Simulation summary

Task: estimate the r²SCAN result for LaIr3Pt2 (P6/mmm).
Answer: density of states within about 0.2 eV of the Fermi energy 0.785 states/eV per atom, Voigt–Reuss–Hill shear modulus 96.89 GPa, modulus of elasticity (Hill average) 254.3 GPa, C11 327.2 GPa, C12 171.6 GPa and C13 152.0 GPa

Q: What does r2SCAN+rVV10 give for TiCoNiAl (F-43m)?
A: The density of states within about 0.2 eV of the Fermi energy is 0.257 states/eV per atom, the mean Fermi velocity ⟨vF⟩ is 3.931 10⁵ m/s, the spin polarization near the Fermi level is 72.21 % and the largest local magnetic moment (spin contribution) is 1.391 Bohr magnetons.

Q: What does HSE06 give for La4O (Pm-3m) (remark: doubtful)?
A: The density of states within about 0.2 eV of the Fermi energy is 0.822 states/eV per atom.

Q: What does r2SCAN+rVV10 give for CGeSi3 (R3m)?
A: The density of states within about 0.2 eV of the Fermi energy is 0.098 states/eV per atom.

Q: What does r2SCAN+SOC give for BaPt4Cd (F-43m) (fixed BaPt4In cell)?
A: The density of states within about 0.2 eV of the Fermi energy is 0.747 states/eV per atom.

Task: estimate the PBEsol result for Ti2InB2 (Cmmm).
Answer: density of states within about 0.2 eV of the Fermi energy 0.385 states/eV per atom, orientationally averaged unscreened plasma frequency 3.630 eV and orientation-averaged ρλ product 15.55 10⁻¹⁶ Ω m²

Task: estimate the MS1 result for beta-elemental tin (I41/amd).
Answer: density of states within about 0.2 eV of the Fermi energy 0.452 states/eV per atom and mean Fermi velocity ⟨vF⟩ 13.20 10⁵ m/s

Q: What does LDA give for TaHfWMo (P4mm) (fixed TaNbWMo cell)?
A: The density of states within about 0.2 eV of the Fermi energy is 1.043 states/eV per atom and the mean Fermi velocity ⟨vF⟩ is 5.375 10⁵ m/s.

Q: What does r²SCAN give for Nb2Ru (P-3m1) (under 8 GPa pressure)?
A: The density of states within about 0.2 eV of the Fermi energy is 0.430 states/eV per atom.

Task: estimate the vdW-DF2 result for Ti2W (I4/mmm) (under biaxial strain of -3% in the (001) plane).
Answer: density of states within about 0.2 eV of the Fermi energy 1.810 states/eV per atom, mean Fermi velocity ⟨vF⟩ 2.664 10⁵ m/s, energy difference ΔE with respect to the unstrained lattice 19.16 meV/atom and mean in-plane normal stress in the tension-positive convention -6.059 GPa

Q: What does r2SCAN+SOC give for Sc2CuGa3 (P3m1) (on the lattice of Sc2AuGa3)?
A: The density of states within about 0.2 eV of the Fermi energy is 0.200 states/eV per atom.

Q: What does LAK give for Sr4ZnAu (P4/mmm)?
A: The density of states within about 0.2 eV of the Fermi energy is 1.321 states/eV per atom.